DFT results

With r2SCAN, we obtain for LiGdSiO4 (P4_122, No. 91) a formation energy of -3.04 eV/atom. With r2SCAN+rVV10, we obtain for MoO2 (R3m, No. 160) a formation energy of -2.09 eV/atom. In experiments on MoO2 (P21/c), the formation enthalpy is -588.7 kJ/mol (298 K). With r2SCAN, we obtain for Mg4Ti3N6 (R3, No. 146) a formation energy of -1.39 eV/atom. Calculations on TiS2 (Pnma, No. 62) with r2SCAN+rVV10 yield a formation energy of -1.50 eV/atom. As measured, TiS2 (A (low-temperature solid), P-3m1) has a formation enthalpy of -407.1 kJ/mol, or -1.4064 eV/atom (298 K). With r2SCAN, we obtain for GdAgGe28Te6Se24 (Pm, No. 6) a formation energy of -0.20 eV/atom. Calculations on Sc3Pt (P63/mmc) with r2SCAN yield a formation energy of -0.65 eV/atom. With r2SCAN, we obtain for BiIr2O6 (P-31m, No. 162) a formation energy of -0.94 eV/atom. Calculations on In6As2Se5S (P1) with r2SCAN+rVV10 yield a formation energy of -0.57 eV/atom. With r2SCAN, we obtain for ordered Ba0.5Sr0.5Sc3TaOs3Sb (P4mm, No. 99) a formation energy of -0.72 eV/atom. Calculations on Pt2Bi3 (R-3, No. 148) with r2SCAN yield a formation energy of -0.25 eV/atom. Calculations on CuGeO3 (I4_1/amd, No. 141) with r2SCAN+U+rVV10 yield a formation energy of -1.42 eV/atom. Calculations on In15IrTaV15O64 (P1, No. 1) with r2SCAN yield a formation energy of -2.22 eV/atom.